AuAlAsBr (space group Cc, monoclinic), Si incorporated on the Al sublattice, 1 in every 8 substituted by DFT (PBEsol) → substitution energy E<sub>sub</sub> 1.88 eV
strontium titanium ruthenium oxide Sr<sub>2</sub>TiRuO<sub>6</sub> (space group P4/mmm, tetragonal), N incorporated on the O sublattice (next to 2 Ru), 1 in every 24 substituted by DFT (PBEsol) → substitution energy E<sub>sub</sub> 2.08 eV
W<sub>4</sub>S<sub>7</sub>Se (space group P3m1, trigonal), As incorporated on the S sublattice (site 7 of 7), 1 in every 21 substituted by PET-OMat-S+D3(BJ) (machine-learned potential) → substitution energy E<sub>sub</sub> 1.76 eV
zirconium vanadium sulfide ZrVS<sub>4</sub> (space group P-6m2, hexagonal), As incorporated on the S sublattice (next to 3 Zr), (0001)-oriented, in-plane biaxial strain of +1%, 1 of 16 sites doped by DFT-LDA (remark: doubtful: it includes the strain energy of another functional's geometry) → substitution energy E<sub>sub</sub> 2.51 eV
Si<sub>2</sub>GeN<sub>4</sub> (space group P2<sub>1</sub>/m, monoclinic), S incorporated on the N sublattice (site 4 of 4), 1 in every 16 substituted by PET-OMat-S (machine-learned potential) → substitution energy E<sub>sub</sub> 3.56 eV
La5Pb3 (space group P63/mcm), Sb substituting for Pb, 1 in 12 by DFT (PBE) → substitution energy E<sub>sub</sub> -1.15 eV
Pd (space group Fm-3m), Ag substituting for Pd, 1 in 27 by DFT (PBE) → substitution energy E<sub>sub</sub> -0.05 eV
magnesium zinc oxide MgZn<sub>3</sub>O<sub>4</sub> (space group Pm, monoclinic), Cu incorporated on the Zn sublattice (site 2 of 6), 1 in every 12 substituted by r2SCAN+rVV10 (remark: doubtful: it includes the strain energy of another functional's geometry) → substitution energy E<sub>sub</sub> 2.61 eV